Formula  Space group  Case  Method  Remark  Result
wurtzite CdS  P63mc  Ge on Cd's site  r2SCAN+rVV10 with HSE06 band edges  a further charge may be stable  highest stable charge 2 e; lowest stable charge 0.00 e
alpha-quartz GeO2  -  boron dopant on an oxygen site  DD-RSH-CAM  a further charge may be stable  highest stable charge 3 e
HfO2  Pca21  Mo on Hf's site  DD-RSH-CAM  -  highest stable charge 2 e; lowest stable charge -4 e
YAG (Y3Al5O12)  Ia-3d  interstitial Na  HSE06  a lower state may be missing; the carriers may be the host's own; a further charge may be stable; this method missed its lab check  highest stable charge 1 e; lowest stable charge 0.00 e
rutile SnO2  P42/mnm  Y on Sn's site  r2SCAN with HSE06 band edges  a further charge may be stable; this method missed its lab check  highest stable charge 0.00 e; lowest stable charge -1 e
alpha-SnO  -  interstitial sodium  r2SCAN+rVV10 with HSE06 band edges  a lower state may be missing; this method missed its lab check  highest stable charge 1 e; lowest stable charge 0.00 e
triclinic ordered Hf0.5Zr0.5O2  P-1  interstitial carbon, an ordered alloy  DD-RSH-CAM  a further charge may be stable; a lower state may be missing; this method missed its lab check  highest stable charge 4 e; lowest stable charge 0.00 e
cubic AlP  -  silicon dopant on an aluminum site  r2SCAN with HSE06 band edges  a further charge may be stable; this method missed its lab check  highest stable charge 1 e; lowest stable charge 0.00 e
hexagonal La2O3  P-3m1  Zn on La's site  HSE06  a further charge may be stable; not checked against measurements  highest stable charge 1 e; lowest stable charge -3 e
wurtzite GaN  P6_3mc  copper dopant on a gallium site  DD-RSH-CAM  this method missed its lab check  highest stable charge 1 e; lowest stable charge -1 e
zinc-blende InSb  -  interstitial fluorine  r2SCAN+rVV10 with HSE06 band edges  a lower state may be missing; this method missed its lab check  highest stable charge 0.00 e; lowest stable charge -1 e
ZnTe  F-43m  Cl on Te's site  HSE06  this method missed its lab check  highest stable charge 1 e; lowest stable charge -1 e